amorphous In-Ga-O with In:Ga = 2:1, In atom (bonded to 5 O; 2.92 Å from the defect) at an O vacancy holding one H (charge +1; as H on metal; the missing O was bonded to 1 In and 2 Ga; nearest metals Ga at 1.9 Å, Ga at 2.5 Å, In at 2.6 Å, In at 2.9 Å and Ga at 3.6 Å)
functional: r²SCAN
remark: such values missed their lab check, which had only other elements; a learned potential made the glass; the sign means little, as η is near 1
QCC C_Q for In-115: 234 MHz
asymmetry parameter of the nuclear quadrupole interaction: 0.97

amorphous In-Zn-O with In:Zn = 1:2, In atom (bonded to 5 O and 1 H; to 6 O without the defect; 2.02 Å from the defect) at interstitial H (charge -1; as H on metal; nearest metals Zn at 1.8 Å, In at 2.0 Å, In at 2.1 Å, Zn at 2.9 Å and Zn at 2.9 Å)
functional: r²SCAN
remark: such values missed their lab check, which had only other elements; a learned potential made the glass; usually not the lowest form at this charge; includes a lasting rearrangement of the glass
QCC C_Q for In-115: -182 MHz
asymmetry parameter of the nuclear quadrupole interaction: 0.15

amorphous In-Ga-Zn-O (In:Ga:Zn = 2:3:1), In atom (bonded to 6 O at 2.16 to 2.34 Å), quenched sample no. 3, free of defects
functional: r2SCAN with semicore states
remark: such values missed their lab check, which had only other elements; a learned potential made the glass
QCC C_Q for In-115: 109 MHz

amorphous In-Zn-O with In:Zn = 1:5, In atom (bonded to 5 O; to 6 O without the defect; 3.99 Å from the defect) at an O vacancy holding one H (charge +1; as H on metal; the missing O was bonded to 4 Zn; nearest metals Zn at 1.9 Å, Zn at 1.9 Å, Zn at 2.1 Å, Zn at 2.6 Å and Zn at 3.2 Å)
functional: HSE06 on r2SCAN geometries
remark: such values missed their lab check, which had only other elements; a learned potential made the glass
QCC C_Q for In-115: -214 MHz

amorphous In-Ga-Zn-O (In:Ga:Zn = 3:2:1), In atom (bonded to 4 O and 1 H; to 4 O without the defect; 2.13 Å from the defect) at interstitial H (charge -1; as H on metal; nearest metals Ga at 1.7 Å, In at 2.1 Å, In at 2.1 Å, In at 2.9 Å and Ga at 3.2 Å)
functional: HSE06 on r2SCAN geometries
remark: such values missed their lab check, which had only other elements; a learned potential made the glass; usually not the lowest form at this charge
QCC C_Q for In-115: 288 MHz

amorphous In-Ga oxide (In:Ga = 1:1), In atom (bonded to 5 O at 2.05 to 2.38 Å), defect-free, quenched sample 6
functional: LAK on r2SCAN geometries
remark: such values missed their lab check, which had only other elements; a learned potential made the glass
QCC C_Q for In-115: -85 MHz

amorphous In-Zn-O with In:Zn = 2:1, In atom (bonded to 5 O; 2.90 Å from the defect) at interstitial H (charge -1; as a hydroxyl; nearest metals Zn at 2.5 Å, In at 2.6 Å, In at 2.6 Å, Zn at 2.7 Å and In at 2.9 Å)
functional: LAK on r2SCAN geometries
remark: such values missed their lab check, which had only other elements; a learned potential made the glass; it may ionize in a larger cell; metals trap two of the electrons, and in HSE06 such forms are almost never as stable as charge +1; includes a lasting rearrangement of the glass
QCC C_Q for In-115: 64 MHz

low-density a-InGaZnO4 (ρ = 5.24 g/cm³), In atom (bonded to 5 O; 3.73 Å from the defect) at interstitial H (charge +1; as a hydroxyl; nearest metals Zn at 2.4 Å, Zn at 2.4 Å, Zn at 2.7 Å, In at 2.8 Å and Ga at 2.9 Å)
functional: HSE06 on r2SCAN geometries
remark: such values missed their lab check, which had only other elements; a learned potential made the glass; includes a lasting rearrangement of the glass; the sign means little, as η is near 1
QCC C_Q for In-115: 239 MHz

amorphous In-Ga oxide (In:Ga = 3:1), In atom (bonded to 6 O; 3.28 Å from the defect) at interstitial H (charge +1; as a hydroxyl; nearest metals In at 2.6 Å, In at 2.6 Å, In at 2.6 Å, In at 2.8 Å and In at 3.2 Å)
functional: r²SCAN
remark: such values missed their lab check, which had only other elements; a learned potential made the glass; includes a lasting rearrangement of the glass
QCC C_Q for In-115: 215 MHz
asymmetry parameter of the nuclear quadrupole interaction: 0.66

amorphous In-Ga-Zn oxide (In:Ga:Zn = 3:1:1), In atom (bonded to 6 O; 3.18 Å from the defect) at interstitial H (charge -1; as H on metal; nearest metals Zn at 1.9 Å, In at 1.9 Å, In at 2.1 Å, In at 3.1 Å and In at 3.2 Å)
functional: LAK on r2SCAN geometries
remark: such values missed their lab check, which had only other elements; a learned potential made the glass; usually not the lowest form at this charge; includes a lasting rearrangement of the glass
QCC C_Q for In-115: -248 MHz

amorphous In-Ga-Zn-O (In:Ga:Zn = 5:1:6), In atom (bonded to 5 O; 3.17 Å from the defect) at interstitial H (charge -1; as a hydroxyl; nearest metals Zn at 2.2 Å, Zn at 2.4 Å, In at 2.5 Å, Zn at 2.7 Å and In at 2.7 Å)
functional: r²SCAN
remark: such values missed their lab check, which had only other elements; a learned potential made the glass; it may ionize in a larger cell; metals trap two of the electrons, and in HSE06 such forms are almost never as stable as charge +1
QCC C_Q for In-115: -232 MHz
asymmetry parameter of the nuclear quadrupole interaction: 0.81

amorphous In-Ga-Zn-O (In:Ga:Zn = 4:1:1), In atom (bonded to 5 O; 2.60 Å from the defect) at two interstitial H from a split H2 (charge 0; as one H on metal and a hydroxyl; the metals nearest to either H are In at 1.8 Å, In at 2.6 Å, In at 2.6 Å, In at 2.6 Å and In at 2.7 Å)
functional: HSE06 on r2SCAN geometries
remark: such values missed their lab check, which had only other elements; a learned potential made the glass
QCC C_Q for In-115: 251 MHz

amorphous In-Ga-Zn-O (In:Ga:Zn = 1:4:1), In atom (bonded to 5 O; 3.60 Å from the defect) at interstitial H (charge -1; as H on metal; nearest metals Ga at 1.8 Å, In at 1.9 Å, Ga at 2.2 Å, Ga at 3.2 Å and Ga at 3.3 Å)
functional: HSE06 on r2SCAN geometries
remark: such values missed their lab check, which had only other elements; a learned potential made the glass; usually not the lowest form at this charge; includes a lasting rearrangement of the glass
QCC C_Q for In-115: -233 MHz

amorphous In-Zn-O with In:Zn = 1:3, In atom (bonded to 6 O; 3.69 Å from the defect) at interstitial H (charge -1; as a hydroxyl; nearest metals Zn at 2.3 Å, Zn at 2.4 Å, Zn at 2.4 Å, In at 2.7 Å and Zn at 2.8 Å)
functional: HSE06 on r2SCAN geometries
remark: such values missed their lab check, which had only other elements; a learned potential made the glass; it may ionize in a larger cell; metals trap two of the electrons, and in HSE06 such forms are almost never as stable as charge +1; includes a lasting rearrangement of the glass
QCC C_Q for In-115: 323 MHz

amorphous In-Zn-O with In:Zn = 5:1, In atom (with a share of the trapped electrons; neighbours O at 2.09, 2.14, 2.16 and 2.33 Å; nearest metal In at 2.95 Å; 2.38 Å from the defect) at an O vacancy holding one H (charge -1; as H on metal; the missing O was bonded to 3 In; nearest metals In at 1.8 Å, In at 2.1 Å, In at 2.4 Å, In at 3.4 Å and In at 3.6 Å)
functional: LAK on r2SCAN geometries
remark: such values missed their lab check, which had only other elements; a learned potential made the glass; it may ionize in a larger cell; metals trap two of the electrons, and in HSE06 such forms are almost never as stable as charge +1; the sign means little, as η is near 1
QCC C_Q for In-115: 150 MHz
asymmetry parameter of the nuclear quadrupole interaction: 0.98

amorphous In-Ga-Zn-O (In:Ga:Zn = 2:1:1), In atom (bonded to 6 O; 3.95 Å from the defect) at an O vacancy with one H 2.1 Å away (charge -1; as H on metal; the missing O was bonded to 2 In and 1 Ga; the metals nearest to the vacant site are Ga at 1.5 Å, In at 1.7 Å, In at 2.3 Å, Ga at 3.8 Å and In at 3.9 Å)
functional: LAK on r2SCAN geometries
remark: such values missed their lab check, which had only other elements; a learned potential made the glass; metals trap two of the electrons, and in HSE06 such forms are almost never as stable as charge +1
QCC C_Q for In-115: 107 MHz

amorphous In-Ga-Zn-O (In:Ga:Zn = 2:1:3), In atom (bonded to 6 O; 2.66 Å from the defect) at interstitial H (charge +1; as a hydroxyl; nearest metals Zn at 2.4 Å, Zn at 2.4 Å, In at 2.5 Å, In at 2.6 Å and In at 2.7 Å)
functional: r²SCAN
remark: such values missed their lab check, which had only other elements; a learned potential made the glass
QCC C_Q for In-115: -149 MHz
asymmetry parameter of the nuclear quadrupole interaction: 0.88

amorphous In-Ga-Zn oxide (In:Ga:Zn = 10:1:1), In atom (bonded to 5 O at 2.09 to 2.26 Å), defect-free, quenched sample 7
functional: r2SCAN with semicore states
remark: such values missed their lab check, which had only other elements; a learned potential made the glass
QCC C_Q for In-115: 211 MHz

amorphous In2O3, In atom (bonded to 6 O; 3.72 Å from the defect) at an O vacancy with one H 2.6 Å away (charge -1; as H on metal; the missing O was bonded to 4 In; the metals nearest to the vacant site are In at 1.8 Å, In at 2.1 Å, In at 2.3 Å, In at 3.0 Å and In at 3.9 Å)
functional: r²SCAN
remark: such values missed their lab check, which had only other elements; a learned potential made the glass; it may ionize in a larger cell; metals trap two of the electrons, and in HSE06 such forms are almost never as stable as charge +1
QCC C_Q for In-115: 203 MHz
asymmetry parameter of the nuclear quadrupole interaction: 0.55

amorphous In-Ga-Zn oxide (In:Ga:Zn = 5:1:3), In atom (bonded to 5 O; 3.86 Å from the defect) at an O vacancy (charge +2; the missing O was bonded to 2 In and 1 Ga; nearest metals In at 1.4 Å, In at 2.5 Å, Zn at 2.9 Å, Ga at 3.0 Å and Zn at 3.3 Å)
functional: HSE06 on r2SCAN geometries
remark: such values missed their lab check, which had only other elements; a learned potential made the glass; includes a lasting rearrangement of the glass
QCC C_Q for In-115: 264 MHz

amorphous In-Ga-O with In:Ga = 1:2, In atom (bonded to 6 O at 2.12 to 2.19 Å), quenched sample no. 6, free of defects
functional: r2SCAN with semicore states
remark: such values missed their lab check, which had only other elements; a learned potential made the glass
QCC C_Q for In-115: 117 MHz

amorphous In-Zn-O with In:Zn = 1:1, In atom (bonded to 5 O; 3.61 Å from the defect) at interstitial H (charge -1; as H on metal; nearest metals Zn at 1.6 Å, Zn at 1.6 Å, In at 2.9 Å, In at 2.9 Å and In at 3.2 Å)
functional: r²SCAN
remark: such values missed their lab check, which had only other elements; a learned potential made the glass; usually not the lowest form at this charge; includes a lasting rearrangement of the glass
QCC C_Q for In-115: 191 MHz
asymmetry parameter of the nuclear quadrupole interaction: 0.54

amorphous In-Ga-Zn-O (In:Ga:Zn = 2:1:2), In atom (bonded to 5 O at 2.04 to 2.12 Å), quenched sample no. 6, free of defects
functional: r2SCAN with semicore states
remark: such values missed their lab check, which had only other elements; a learned potential made the glass
QCC C_Q for In-115: 250 MHz